Within AM05, a tantalum-on-niobium substitution in niobium(III) oxide (Nb₂O₃) in C2/c (25% Ta) is found to have a density of states within about 0.4 eV of the Fermi level of 0.259 states/eV per atom.
Within HSE06, Sr4Zn4BiAs3F4 in I4mm is found to have a density of 5.709 g/cm³, a mean distance to the nearest neighbour of 2.546 Å, a lattice constant a of 5.919 Å, a lattice constant c of 18.62 Å, a mean distance from Bi to its 4 nearest neighbours of 2.774 Å and a mean distance from As to its 4 nearest neighbours of 2.586 Å.